First-principles data

- K2Ag2ZrS4 (space group C222): HSE06 calculated least direct gap 3.29 eV, calculated band gap with spin-orbit coupling 2.84 eV
- Ba2MgPd4In3 (space group P-4m2): r2SCAN resistivity times mean free path along worst axis 23.8 ×10⁻¹⁶ Ω m²
- Rb2MgMnBr6 (space group R-3m): r2SCAN+U+rVV10 distance to the next valence band of its spin 0.11 eV
- Sr2RhPt3 (space group R-3m): r2SCAN field gradient Vzz (Sr) -0.05 ×10²¹ V/m², field gradient's asymmetry (Sr) 0.00, quadrupole coupling size (Sr) 0.390 MHz, highest NQR line (Sr) 0.065 MHz, field gradient Vzz (Rh) -6.27 ×10²¹ V/m², field gradient's asymmetry (Rh) 0.00
- Ca2YAgS4 (space group P2/m): r2SCAN volume 22.3 Å³/atom
- CaV2O6 (space group C222): r2SCAN electron density of states mass 4.0 m_e, effective density of conduction states at 300 K 2e+20 per cm³, distance to the next conduction band 0.05 eV, hole mass 4.4 m_e, hole density of states mass 7.6 m_e, effective density of valence states at 300 K 5.3e+20 per cm³
- VNiPt (space group Imm2): r2SCAN states at the Fermi level 0.77 per eV per atom
- MoZn2Al (space group P4/mmm): r2SCAN interband ε2 (0.5 eV) 26, interband ε2 (0.75 eV) 36, interband ε2 (1 eV) 19, interband ε2 (1.25 eV) 13, interband ε2 (1.5 eV) 12, interband ε2 (2 eV) 12
- ThU4O10 (space group C2): r2SCAN+U electron density of states mass 13 m_e, effective density of conduction states at 300 K 1.2e+21 per cm³, distance to the next conduction band of its spin 0.00 eV, distance to the conduction bottom of the other spin 0.61 eV, hole mass 6.6 m_e, hole density of states mass 3.9 m_e
- TiTa4Nb3 (space group Pmmm): r2SCAN mean Bader basin volume (Ti) 11.6 Å³, mean Bader basin volume (Ta) 19.8 Å³, mean Bader basin volume (Nb) 17.4 Å³
- ZrIrZn (space group Cmcm): r2SCAN electrons per atom (filled shells, Zr 4d) 3.1, band centre from the Fermi level (filled shells, Zr 4d) -2.60 eV, electrons per atom (filled shells, Ir 5d) 8.1, band centre from the Fermi level (filled shells, Ir 5d) -3.03 eV, electrons per atom (filled shells, Zn 3d) 9.9, band centre from the Fermi level (filled shells, Zn 3d) -7.53 eV
- CoIn2 (space group P4/mmm): r2SCAN formation energy 0.04 eV/atom
- Mn13Al4Sb2Si2O28 (space group C2/m): r2SCAN+U elastic constant (C44) 53.9 GPa, elastic constant (C55) 52.2 GPa, elastic constant (C66) 54.4 GPa, elastic constant (C15) 2.7 GPa, elastic constant (C25) -7.8 GPa, elastic constant (C35) -6.3 GPa
- TiSnO3 (space group I4/m): r2SCAN+rVV10 shifted to the HSE06 gap calculated onset above band gap 0.80 eV, onset of direct absorption at 10 per μm 3.49 eV, direct absorption at 589 nm 0.00 per μm, efficiency of an ideal solar cell 0.5 μm thick by direct absorption 12.1 %
- FeCuZn4 (space group Cmmm): r2SCAN nearest neighbours (Cu–Zn) 2.55 Å, nearest neighbours (Fe–Zn) 2.55 Å
- Ag7BiSe6 (space group R3): r2SCAN resistivity times mean free path along worst axis 54.7 ×10⁻¹⁶ Ω m²
- BaSrAg (space group C2/m): r2SCAN electrons per atom (filled shells, Ba 5p) 6.0, band centre from the Fermi level (filled shells, Ba 5p) -14.55 eV, electrons per atom (filled shells, Ag 4d) 9.9, band centre from the Fermi level (filled shells, Ag 4d) -5.00 eV
- C16H19IO3S (space group P-1): r2SCAN+rVV10 formation energy -0.19 eV/atom
- NaTlGeCl4 (space group P21/m): r2SCAN+rVV10 mean Bader charge (Na) 0.90 e, mean Bader charge (Tl) 0.73 e, mean Bader charge (Ge) 1.14 e, mean Bader charge (Cl) -0.69 e
- HfCuSiAs (space group P4/nmm): r2SCAN mean Bader basin volume (Hf) 13.5 Å³, mean Bader basin volume (Cu) 12.0 Å³, mean Bader basin volume (Si) 17.8 Å³, mean Bader basin volume (As) 20.1 Å³
- La2Cu3Si (space group Fmmm): r2SCAN permittivity at 633 nm (ε1) -7.8, permittivity at 633 nm (ε2) 15
- La2NiCoO6 (space group R-3): r2SCAN+U elastic constant (C11) 272 GPa, elastic constant (C12) 136 GPa, elastic constant (C13) 117 GPa, elastic constant (C33) 304 GPa, elastic constant (C44) 78.9 GPa, elastic constant (C14) 7.8 GPa
- MgCo4O8 (space group C2): r2SCAN+U shifted to the HSE06 gap refractive index at 589 nm (at 6° from c) 2.62, refractive index at 589 nm (nearly perpendicular to the bc plane) 2.80, refractive index at 589 nm (along b) 2.84
- CaCo2Ga (space group R-3m): r2SCAN bulk modulus 78 GPa
- Cs2KZnF6 (space group Fm-3m): r2SCAN volume 18.2 Å³/atom
- Ba3Pt2Sn7 (space group Cmmm): r2SCAN colour CIELAB (L*) 78, colour CIELAB (a*) 3, colour CIELAB (b*) 7, colour CIELAB (C*) 7
- Y3In (space group Pm-3m): r2SCAN states at the Fermi level per eV per atom of its element (Y 4d) 0.75, states at the Fermi level per eV per atom of its element (In 5s) 0.005, states at the Fermi level per eV per atom of its element (In 5p) 0.18
- TiCuAg (space group P4/nmm): r2SCAN plasma frequency 3.78 eV, rms Fermi velocity 5.25 ×10⁵ m/s, resistivity times mean free path 19.6 ×10⁻¹⁶ Ω m², lowest plasma frequency 3.07 eV, highest plasma frequency 4.09 eV, resistivity times mean free path along best axis 16.8 ×10⁻¹⁶ Ω m²
- Ba5GeBi2 (space group Pnma): r2SCAN shifted to the HSE06 gap + spin-orbit coupling refractive index at long wavelengths 3.73, electronic permittivity 13.9, refractive index at 589 nm 3.17, birefringence at long wavelengths 0.264, birefringence at 589 nm 0.509, onset of direct absorption at 1 per μm 0.68 eV
- Sc6CO2N2 (space group C2/m): r2SCAN resistivity times mean free path along worst axis 28.2 ×10⁻¹⁶ Ω m²
- Sr2NiSn6 (space group Amm2): r2SCAN reflectance (450 nm) 50 %, reflectance (550 nm) 55 %, reflectance (633 nm) 57 %, reflectance (650 nm) 57 %
- CaYB12 (space group P4/mmm): r2SCAN states at the Fermi level 0.070 per eV per atom